DFT results

optB88-vdW gives the (101) surface of Hf2TiRh3 (space group P4/mmm) (8.8 Å film) a work function Φ of 4.2 eV.
MACE-MPA-0 (machine-learned potential) predicts that Sc<sub>4</sub>TaP<sub>5</sub> (space group Immm) has a bulk modulus of 113 GPa.
HSE06 gives S<sub>Se</sub> in Ga<sub>2</sub>Se<sub>2</sub>Te (space group I4<sub>1</sub>md) (substitution level 1/12) (remark: doubtful: it includes the strain energy of another functional's geometry) a ΔE<sub>sub</sub> of -0.1 eV.
HSE06 predicts that MnCoNi<sub>2</sub> (space group I4/mmm) (remark: doubtful: it includes the strain energy of another functional's geometry) has a formation enthalpy of -0.1 eV/atom.
PBEsol gives vanadium replacing Ge in AgTlGeF<sub>6</sub> (space group F-43m) (substitution level 1/4) a ΔE<sub>sub</sub> of -1.7 eV.
PBEsol predicts that the (001) surface plane of Pt<sub>2</sub>Ni<sub>5</sub> (space group C2/m) (film thickness 5.7 Å) has a work function Φ of 4.6 eV.
HSE06 gives a neutral Pd vacancy in SrZrPd2 (space group P4/mmm) (32-atom cell, from the pure elements) (remark: doubtful: it includes the strain energy of another functional's geometry) an E<sub>f</sub> of 2.3 eV.
PBEsol gives Cr<sub>Co</sub> in Pb<sub>2</sub>CoTeO<sub>6</sub> (space group C2/m) (substitution level 1/4) a total spin moment per cell of 11.07 μ_B and a largest local magnetic moment (spin contribution) of 2.467 μ_B.